Calculated properties

AlCrSbO6 (C2/m)
functional: r²SCAN+U
remark: the magnetic order is undecided
total magnetic moment per atom: 0.22 μB/atom

Sr2MgH6 (P-3m1)
functional: r²SCANh
total magnetic moment per atom: 0.00 μB/atom

Rb7Pd4O8 (C2/m)
functional: DFT (r2SCAN)
total magnetic moment per atom: 0.05 μB/atom

natisite-type lithium titanium silicate
functional: r²SCAN+U
total magnetic moment per atom: 0.00 μB/atom

Ta4Os4Ir5Pt3 (P-42m)
functional: DFT (PBE)
total magnetic moment per atom: 0.00 μB/atom

LiCaN (R-3m)
functional: DFT (r2SCAN)
total magnetic moment per atom: 0.00 μB/atom

AgBiOBr2 (P21/m)
functional: r²SCAN+rVV10
total magnetic moment per atom: 0.00 μB/atom

lithium potassium sulfate (P31c)
functional: DFT (r2SCAN)
total magnetic moment per atom: 0.00 μB/atom

Ba3Mn4O9 (P-6m2)
functional: r²SCAN+U
remark: the magnetic order is undecided
total magnetic moment per atom: 0.38 μB/atom

LaWO4Br (P-1)
functional: DFT (r2SCAN)
total magnetic moment per atom: 0.00 μB/atom

Cu2Sb-type MnFeAs
functional: DFT (r2SCAN)
remark: the magnetic order is undecided
total magnetic moment per atom: 0.93 μB/atom

low-cristobalite aluminum phosphate
functional: DFT (r2SCAN)
total magnetic moment per atom: 0.00 μB/atom